Calculated properties

1. Ti2P2O9 (space group P21/c), -0.8% uniaxial strain along [010]: hybrid DFT (HSE06) calculated band gap 4.83 eV
2. MgHg3S4 (space group R3m), +2% uniaxial strain along [1-100], other dimensions held: hybrid DFT (HSE06) calculated band gap 0.90 eV
3. Lu4ZrAg5 (space group P4/mmm): HISS calculated band gap 0.00 eV
4. Cs2MgSnTe4 (space group I-42m): hybrid DFT (HSE06) calculated band gap 2.00 eV
5. USSe (space group Pnma), +1% uniaxial strain along [100]: hybrid DFT (HSE06) (remark: doubtful) calculated band gap 0.23 eV
6. MoRuCoAl (space group Pmmm): DFT-PBEsol calculated band gap 0.00 eV
7. ScAgHfS4 (space group Imma), -3% uniaxial strain along [010]: hybrid DFT (HSE06) calculated band gap 1.69 eV
8. Ca3Ga3Si2SbO14 (space group P321), -1.5% biaxial strain in the (0001) plane: DD-RSH-CAM calculated band gap 7.48 eV
9. CaCdMo2O8 (space group I-4): hybrid DFT (HSE06) calculated band gap 4.14 eV
10. BaSbAsO6 (space group P312): DFT (r2SCAN) calculated band gap 3.84 eV
11. HgCdZn2TeSe3 (space group Pm): TASK calculated band gap 0.97 eV
12. InGa5Te3Se3 (space group Cm), +1% biaxial strain in the (001) plane, other dimensions held: M06-SX calculated band gap 1.75 eV